{"formula": "Al3B5", "sg": "R-3m", "xc": "DFT (r2SCAN)", "formation energy [eV atom⁻¹]": -0.03}